{"formula": "wurtzite AlN", "sg": "P63mc", "case": "Hf–O defect pair (HfAl–ON), charge -1, Cs symmetry", "xc": "PBEsol at r2SCAN's lattice", "mean distance from O to 2 Al neighbours (for the defect's O) [Å]": 1.790}